Computed values

We ran rev-vdW-DF2 on CuIn2S4 in #186 and found that its density of states within about 0.4 eV of the Fermi level is 0.477 states/eV per atom, its spin polarisation near the Fermi level is -5.30 % and its largest spin moment on one atom is 0.052 μB. When C14 TaCo2 in #194 (+1% isotropic strain within the (0001) plane) is calculated with WC, the density of states within about 0.4 eV of the Fermi level is 1.450 states/eV per atom. When FePt3Ni12 in #123 is calculated with v2-sregTM, the density of states within about 0.4 eV of the Fermi level is 1.120 states/eV per atom, the spin polarisation near the Fermi level is -59.21 % and the largest spin moment on one atom is 2.920 μB. We ran DFT (r2SCAN) on Ti4GaC3 MAX phase (-2% isotropic strain within the (0001) plane) and found that its density of states within about 0.4 eV of the Fermi level is 0.254 states/eV per atom, its energy relative to the unstrained cell is 14.45 meV/atom and its mean in-plane stress, positive in tension is -9.918 GPa.